{"formula": "ordered Hf0.5Ti0.5O2", "sg": "P2_1/m", "xc": "MACE-MPA-0+D3(BJ) (machine-learned potential)", "remark": "doubtful", "V/N [Å³/atom]": 19.0}
{"formula": "HfZrP2I2", "sg": "Pm", "xc": "DFT-LDA", "V/N [Å³/atom]": 25.3}